Simulation summary

We ran r2SCAN on Ni9SiTe2 (I4/mmm, No. 139) (remark: the magnetic order is undecided) and found that its largest atomic moment is 0.28 μB, its magnetisation is 0.05 T, its size of the spin polarisation at Fermi level is 10 % and its lead of parallel spins over the best other order is 3 meV per magnetic atom.

When monoclinic gallium(III) sulfide (carriers: holes) is calculated with HSE06, the hole mass in HSE06, in the lightest direction is 0.57 mₑ, the hole mass in HSE06, in the heaviest direction is 7.74 mₑ, the assured density-of-states mass of the holes in HSE06 is 2.32 mₑ, the complexity factor of the holes in HSE06 is 2.9, the assured complexity factor of the holes in HSE06 is 2.7 and the least vertical distance from the holes' band to the next, near its edge, in HSE06 is 0.51 eV.

When Zr4AlC3(10-11) (P63/mmc, No. 194) is calculated with r2SCAN, the surface energy is 2.10 J/m2.

When Tm3CuGeS7 (P63, No. 173) is calculated with derived from HSE06, and from the study of doping limits (r2SCAN, against HSE06's band edges), the span between the two doping limits is 1.07 eV.

We ran a search for surface states (r2SCAN+rVV10) on ZnBe3Se4 (Cm, No. 8) (remark: may differ on a face or cut of like energy) and found that its calculated part of the gap that surface states fill is 0.28 eV, its calculated reach of filled surface states into the gap is 0.00 eV and its calculated reach of empty surface states into the gap is 0.28 eV.

We ran r2SCAN on In5Zr5Nb4N6 (P3m1, No. 156) and found that its energy of formation is -0.98 eV/atom.

When Mg27Te16Se7S4 (F-43m) is calculated with r2SCAN+U, scaled to measurement, the energy of Mn²⁺'s emission from r2SCAN+U is 1.70 eV.

When ScNbN2 (P63/mmc, No. 194) is calculated with r2SCAN, the net moment is 0.00 μB/atom.

When inverse spinel cadmium indium sulfide (Imma, No. 74) is calculated with r2SCAN, the net moment is 0.00 μB/atom.

When CuMo2O6 (P-1, No. 2) is calculated with r2SCAN+U, the energy of formation is -1.64 eV/atom.

We ran r2SCAN on LiAg3Ta4O12(010) (Pm, No. 6) and found that its surface energy is 1.05 J/m2.

When Cu_i in Ge2SiO6 (P42/mnm, No. 136) is calculated with r2SCAN, against HSE06's band edges, the defect's donor level, below the conduction-band bottom is 0.11 eV and the defect's deepest level, from the nearer band edge is 2.33 eV.